LDA run on trigonal Ge3S4Se2 (No. 156) finished: DOS within ~0.2 eV of EF = 0.158 states/eV per atom
HSE06 run on orthorhombic ZnTi2Ge3 (No. 38), +2% biaxial strain in the (100) plane, other dimensions held finished: DOS within ~0.2 eV of EF = 0.398 states/eV per atom, E_strain = 9.960 meV atom⁻¹, mean biaxial stress (tension positive) = 4.869 GPa
PBEsol run on Al5N2As3 (Imm2) finished: DOS within ~0.2 eV of EF = 0.057 states/eV per atom, modulus of rigidity (Hill average) = 53.89 GPa, Young's modulus E in the Hill approximation = 137.6 GPa, isotropic Poisson ratio (VRH) = 0.277, longitudinal sound velocity vl (polycrystalline) = 6.745 km s⁻¹, transverse acoustic velocity vT in polycrystalline form = 3.746 km s⁻¹
OFR2 run on MoRh (P-6m2), on the lattice of RuRh finished: DOS within ~0.2 eV of EF = 0.847 states/eV per atom, mean Fermi speed = 5.245 10⁵ m/s
PBEsol+SOC run on trigonal Zn2Pt2LaSr (No. 164) (remark: doubtful) finished: DOS within ~0.2 eV of EF = 0.555 states/eV per atom
LDA run on trigonal Ga2Cu2S5 (No. 164) finished: DOS within ~0.2 eV of EF = 0.474 states/eV per atom
vdW-DF-cx run on rock-salt cadmium(II) selenide finished: DOS within ~0.2 eV of EF = 0.304 states/eV per atom, mean Fermi speed = 3.842 10⁵ m/s
r2SCAN run on hexagonal NiRh3Mo2 (No. 187) finished: DOS within ~0.2 eV of EF = 0.858 states/eV per atom, DOS spin polarization near EF = -21.70 %, max. atomic spin moment ms = 0.784 μ_B
r2SCAN run on HfPd2Cu (I4/mmm) finished: DOS within ~0.2 eV of EF = 0.361 states/eV per atom, mean Fermi speed = 5.621 10⁵ m/s
MS-PBEl run on Ta6CuSn (Pm-3) (remark: doubtful: the average over energy may be far from the value at the Fermi level itself, and can even change the other way) finished: DOS within ~0.2 eV of EF = 1.306 states/eV per atom
PBEsol run on TaPt (P4/mmm) finished: DOS within ~0.2 eV of EF = 0.556 states/eV per atom, mean Fermi speed = 6.295 10⁵ m/s, modulus of rigidity (Hill average) = 130.4 GPa, Young's modulus E in the Hill approximation = 337.6 GPa, elastic stiffness constant C11 = 504.1 GPa, elastic stiffness constant C12 = 109.5 GPa
LDA run on orthorhombic MoP2 (molybdenum diphosphide) (No. 36), -0.5% uniaxial strain along [100] finished: DOS within ~0.2 eV of EF = 0.173 states/eV per atom
OFR2 run on tetragonal Ga2AgZr (No. 123) finished: DOS within ~0.2 eV of EF = 0.347 states/eV per atom, mean Fermi speed = 6.418 10⁵ m/s
LDA run on tetragonal GaRuSr2N (No. 123) finished: DOS within ~0.2 eV of EF = 0.395 states/eV per atom
rSCAN run on tetragonal AuNbTiTa (No. 99), on the lattice of HfTiNbAu finished: DOS within ~0.2 eV of EF = 0.917 states/eV per atom, mean Fermi speed = 3.533 10⁵ m/s
rev-vdW-DF2 run on AgCuAl3 (I4mm) finished: DOS within ~0.2 eV of EF = 0.336 states/eV per atom